Computed values

2H-NbSe2 by GFN1-xTB (tight binding) (remark: doubtful: it relaxed to a cell whose proportions differ from the given one's by over 8%) → average DOS within approximately ±0.2 eV of the Fermi level 1.453 states/eV per atom
SiC [P3m1], at 0.5 GPa by GGA-PBE → average DOS within approximately ±0.2 eV of the Fermi level 0.179 states/eV per atom
LaAl2Ge2 [P-3m1] by GGA-PBE → average DOS within approximately ±0.2 eV of the Fermi level 0.369 states/eV per atom, Drude plasma energy ħω_p averaged over directions 4.266 eV, Drude ħω_p (ab-plane component) 5.048 eV, bare c-axis plasma frequency ωp,c 1.904 eV, bulk resistivity × MFP, directional mean 18.58 10⁻¹⁶ Ω m², ab-plane ρ × λ 13.62 10⁻¹⁶ Ω m²
C3 Si2 Ti1 [P3m1, trigonal] by r2SCAN+rVV10 → average DOS within approximately ±0.2 eV of the Fermi level 0.353 states/eV per atom
Ti1 V2 [Fd-3m, cubic] by r2SCAN meta-GGA → average DOS within approximately ±0.2 eV of the Fermi level 2.714 states/eV per atom
H2 Sc1 V1 [Pmmm, orthorhombic] by r2SCAN meta-GGA → average DOS within approximately ±0.2 eV of the Fermi level 0.512 states/eV per atom
Ag3 Al2 Cu3 [Pm, monoclinic], on the lattice of Ag3Cu3Sn2 by PW91 → average DOS within approximately ±0.2 eV of the Fermi level 0.335 states/eV per atom
LiAg7 [Fm-3m], on the lattice of LiPd7 by RPBE → average DOS within approximately ±0.2 eV of the Fermi level 0.287 states/eV per atom
Ge1 Ni3 Pt1 Si3 [Pm, monoclinic], -1.5% uniaxial strain along [100] by GGA-PBE → average DOS within approximately ±0.2 eV of the Fermi level 0.303 states/eV per atom
Ge2 Nb1 Si2 Ti3 [Pmmm, orthorhombic], +2% uniaxial strain along [001], other dimensions held by GGA-PBEsol → average DOS within approximately ±0.2 eV of the Fermi level 0.637 states/eV per atom, strain energy per atom 3.937 meV atom⁻¹, uniaxial stress (tension positive) 4.644 GPa
Cd1 Sn1 Te2 [P4mm, tetragonal] by SCAN → average DOS within approximately ±0.2 eV of the Fermi level 0.371 states/eV per atom
Co3 Fe1 [Pm-3m, cubic] by GGA-PBE (remark: not the ground state) → average DOS within approximately ±0.2 eV of the Fermi level 1.027 states/eV per atom, mean magnitude of the group velocity on the Fermi surface 3.386 10⁵ m/s, electron spin polarization in an energy window around EF -65.19 %, highest spin moment of any atom 2.623 μ_B